compound	space group	system	method	remark	thermopower at 600 K for a doping level of 1e+18 cm⁻³ [μV/K]	thermopower at 600 K for a doping level of 1e+19 cm⁻³ [μV/K]	thermopower at 600 K for a doping level of 1e+20 cm⁻³ [μV/K]	thermopower at 600 K for a doping level of 1e+21 cm⁻³ [μV/K]
Sb2Te3	No. 12	electrons	r2SCAN + SOC	The undoped crystal's own electrons and holes change the coefficient by 10 μV/K or more up to 10¹⁹ per cm³ at 600 K and up to 10²⁰ at 900 K, and the second set's often at heavier doping and lower temperature too. Those values hang on the gap, and on giving electrons and holes the same relaxation time. r2SCAN usually makes a gap too narrow. HSE06 gives these bands a gap of 0.38 eV	-98	-265	-137	-46